formula; symmetry; case; theory; remark; CBM effective mass [m_0]
BaAl₂In₂O₇; P6₃/m; pressurized to 4.5 GPa; rev-vdW-DF2; -; 0.36
Ge2Si3; Imma; -2% biaxial strain in the (010) plane; r²SCAN; doubtful: the gap is so narrow that the bands may be inverted; 0.22
Be3N2; P63/mmc; -1.5% biaxial strain in the (0001) plane; optB88-vdW; -; 0.36
CF4; Cmc21; -; HSE06+D3; -; 0.68
KNaPo; P4/nmm; -; r²SCAN; -; 0.19
Cd₈S₆TeSe; Pm; constrained to the Hg₈S₆TeSe lattice; r²SCAN; -; 0.13
K₃Mg₂F₇; I4/mmm; -; GGA-PBEsol; -; 0.56
K4Sn4As2SbP; Cm; on the lattice of K4Pb4As2SbP; GGA-PBEsol; -; 0.53
Ba₂InO₃Br; P4/nmm; -; GGA-PBEsol; -; 0.33
Fr₃CuAg₂As₂; C2/m; -; GGA-PBEsol; -; 0.28
MgCdZn₄Se₆; P3m1; uniaxial strain ε = -1.5% along [11̄00]; HSE06; -; 0.14
SnPb₃O₆; R3; -; HSE06; -; 0.78